Calculated properties

Formula; Space group; Case; Functional; Remark; Result
AgCr₄NiS₈; F4̄3m; with the lattice vectors of AgCr₄NiSe₈; PET-OMat-S (machine-learned potential); -; lowest zone-center optical phonon frequency (negative if imaginary) 66.50 cm^-1
LaAgMgIn₄; P4/mmm; -; HSE06; -; compression modulus 53 GPa
silver aluminium telluride (AgAlTe₂); Pmn2₁; -; PET-OMat-S (machine-learned potential); without LO-TO splitting; highest Γ-point phonon frequency 336 cm^-1
RbMg₄P₂As; P4/mmm; -; PBEsol+D3(BJ); -; lowest zone-center optical phonon frequency (negative if imaginary) 55.17 cm^-1
Cs2NaCdF6; Fm-3m; -; r2SCAN; -; lowest zone-center optical phonon frequency (negative if imaginary) 73.12 cm^-1
SrIrAs; P63/mmc; -; PET-OMat-S (machine-learned potential); -; formation energy from the elements -0.7 eV atom⁻¹
Nb2V2CN3; P2/m; -; vdW-DF3-opt2; -; N(E) within ~0.2 eV of EF 0.456 states/eV per atom
K₅AuAs₂; R3̄m; with the lattice vectors of K₅AuP₂; HSE06; -; computed minimum direct band gap 1.864 eV
BaAg₂InSn; Imm2; -; r2SCAN; -; volume 27 Å3/atom
TiCuAl₆; P4/mmm; -; EAM (force field); -; lowest zone-center optical phonon frequency (negative if imaginary) 112.0 cm^-1
Nb₄B₂SnTe; P6̄m2; [112̄0] axis strained uniaxially by +2.4%; r2SCAN; without LO-TO splitting; highest Γ-point phonon frequency 619 cm^-1
dizirconium carbide (Zr₂C); P3̄m1; -; r2SCAN; -; intrinsic resistivity at 300 K 25 μΩ·cm